Computed values

## RbNaNb2S4 in P-3m1
r2SCAN results
net magnetic moment μ: 0.00 μB per atom

## KZn2ReN4 in No. 143
r2SCAN results
net magnetic moment μ: 0.00 μB per atom

## Zr3GeO8 in No. 215
r2SCAN results
net magnetic moment μ: 0.00 μB per atom

## Na2BaMg(CO3)2F2 in No. 164
HSE06 results
net magnetic moment μ: 0.00 μB per atom

## Li2Ca3AgSb3 in No. 38
r2SCAN results
net magnetic moment μ: 0.00 μB per atom

## C14 CaAl2 in No. 194
r2SCAN results
net magnetic moment μ: 0.00 μB per atom

## CaCuN in No. 62
r2SCAN results
net magnetic moment μ: 0.00 μB per atom

## CaMgAsI in No. 164
HSE06+D3 results
net magnetic moment μ: 0.00 μB per atom

## CsIn(SeO3)2 in No. 166
r2SCAN+rVV10 results
net magnetic moment μ: 0.00 μB per atom

## LiCu2VS4 in No. 111
r2SCAN+rVV10 results
net magnetic moment μ: 0.00 μB per atom

## Zn4P2Se in No. 119
r2SCAN results
net magnetic moment μ: 0.00 μB per atom

## CaThCoH5 in I4mm
r2SCAN results
net magnetic moment μ: 0.00 μB per atom